- HgNO<sub>3</sub> [#4]: r2SCAN meta-GGA net spin moment 0.00 μ_B/atom
- Zr<sub>4</sub>GeC<sub>2</sub> [#63]: r2SCAN meta-GGA γ (most stable face and termination) 1.78 J/m^2, work function Φ for the most stable facet and termination 3.69 eV
- Sr<sub>2</sub>CuAl<sub>7</sub> [#115]: r2SCAN meta-GGA E<sub>f</sub> -0.25 eV/atom
- In<sub>2</sub>BiSe [#164]: r2SCAN+rVV10 mass density 6.37 g/cm³, decomposition energy ΔE<sub>d</sub> (compound minus competing phases) 93 meV atom⁻¹, cohesive energy (E<sub>coh</sub>) 2.87 eV/atom, DOS at E<sub>F</sub> 0.01 per eV per atom
- Ba<sub>2</sub>RhZn [#194]: vdW-DF-cx E<sub>f</sub> -0.30 eV/atom
- Y<sub>6</sub>MnTe<sub>2</sub> [#189]: r2SCAN meta-GGA net spin moment 0.07 μ_B/atom
- CuCrTeO<sub>6</sub> [#7]: r2SCAN+U shear modulus 87 GPa, elastic modulus 227 GPa
- Tl<sub>2</sub>HfBr<sub>6</sub> [#148]: r2SCAN+rVV10 net spin moment 0.00 μ_B/atom
- Pt<sub>5</sub>CdP(1 1 3) slab [#123]: r2SCAN meta-GGA work function φ 5.16 eV
- Zr15SiO32 [P1]: r2SCAN meta-GGA net spin moment 0.00 μ_B/atom
- Y<sub>5</sub>Ru<sub>2</sub>O<sub>12</sub> [#12]: r2SCAN, with HSE06's ε∞ static dielectric constant κ 15.0
- Dy<sub>8</sub>In<sub>4</sub>Si<sub>7</sub> [#38], spin polarisation off: r2SCAN meta-GGA atomic volume 22.4 Å³/atom
- La<sub>2</sub>IrPd<sub>3</sub>Ge<sub>4</sub>(1 1 2) slab [#99]: r2SCAN meta-GGA specific surface energy 1.14 J/m^2
- MnCd<sub>12</sub>As<sub>23</sub>(1 0 0) slab [#1]: r2SCAN+rVV10 (remark: may be polar) specific surface energy 0.62 J/m^2
- Rb<sub>2</sub>Cd<sub>2</sub>TeO<sub>6</sub> [#12]: r2SCAN meta-GGA mass density 5.60 g/cm³, decomposition energy ΔE<sub>d</sub> (compound minus competing phases) -29 meV atom⁻¹, cohesive energy (E<sub>coh</sub>) 3.54 eV/atom
- La<sub>2</sub>SiO<sub>4</sub>Se [#57]: an estimate of Ce³⁺'s light (r2SCAN+U ΔSCF and a learned potential's force constants) predicted Stokes shift ΔS of the Ce³⁺ activator 0.13 eV, estimated spectral width of each of the two luminescence bands of trivalent cerium at 300 K 141 meV
- delta′-LiAl<sub>3</sub>(1 1 1) slab [#221]: r2SCAN meta-GGA work function φ 3.99 eV
- CaAg<sub>2</sub>Al<sub>3</sub> [#191]: r2SCAN meta-GGA atomic volume 19.2 Å³/atom
- Zr<sub>5</sub>C<sub>4</sub> [#166], single boron impurity atom: r2SCAN meta-GGA ΔH<sub>sol</sub>(B) -1.26 eV, boron solution energy E<sub>sol</sub> at saturation 0.23 eV, change in crystal volume on incorporating a single boron impurity 3.0 Å^3
- SrAg2SiSe4 [I222]: HSE06 hybrid DFT net spin moment 0.00 μ_B/atom
- beta-AgVO<sub>3</sub>(4 0 -1) slab [#8]: r2SCAN meta-GGA specific surface energy 0.38 J/m^2
- spinel ZnGa2O4 [Fd-3m]: HSE06 hybrid DFT computed minimum direct band gap 4.61 eV, computed band gap including spin-orbit coupling 4.40 eV
- Ba<sub>2</sub>Be<sub>2</sub>P<sub>3</sub> [#12]: r2SCAN+rVV10 Wulff shape elongation 1.12, degree of flatness of the equilibrium particle shape 1.261, fractional area of the dominant set of symmetry-equivalent faces on the Wulff polyhedron 36 %, weighted surface energy of the Wulff shape 0.63 J/m^2, formation energy at a particle size of 5 nm -0.771 eV/atom, sphericity (Wulff construction) 0.91
- Ag<sub>2</sub>In<sub>2</sub>GeSe<sub>6</sub> [#9]: r2SCAN meta-GGA shear modulus 16 GPa, elastic modulus 40 GPa
- LuHg<sub>5</sub> [#65]: r2SCAN meta-GGA shear modulus 10 GPa, elastic modulus 29 GPa
- Cd<sub>15</sub>Be<sub>8</sub>AuO<sub>24</sub>(1 0 -1) slab [#1]: r2SCAN meta-GGA (remark: may be polar) specific surface energy 0.98 J/m^2
- Mg2Rh4GaGe [P4/mmm]: r2SCAN meta-GGA atomic volume 13.8 Å³/atom
- CdZnTe<sub>2</sub> [#122], Cu<sub>Zn</sub> center: the study of a defect (r2SCAN+rVV10, against HSE06's band edges) defect formation energy at mid-gap under the most favorable growth conditions 0.04 eV
- Ni<sub>5</sub>Ir<sub>3</sub> [#65], V<sub>Ir</sub><sup>×</sup> center, μ_Ir at the Ir-rich limit: r2SCAN meta-GGA E<sub>form</sub> 1.40 eV
- α-Ga<sub>2</sub>O<sub>3</sub>: DD-r2SCANH with spin-orbit coupling computed energy band gap 5.84 eV [experiment: band gap 5.1 eV (α, corundum)]
- La<sub>2</sub>PdCu<sub>3</sub>(1 1 3) slab [#69]: r2SCAN meta-GGA specific surface energy 1.12 J/m^2
- K<sub>2</sub>HfBr<sub>6</sub> [#225]: r2SCAN+rVV10 E<sub>f</sub> -1.81 eV/atom